When orthorhombic La₄O₄Se₃ (space group Amm2, no. 38) is calculated with r2SCAN, the formation energy per atom is -3.13 eV per atom. When the (111) surface of As4S5 (space group P21/m) is calculated with r2SCAN+rVV10, the surface energy is 0.19 J m⁻².